InAg$_3$Mg$_4$ [P4/mmm], cadmium atom occupying an indium lattice site, 1 of 4 replaced by r2SCAN+SOC (remark: doubtful: it includes the strain energy of another functional's geometry) -> substitution energy -0.04 eV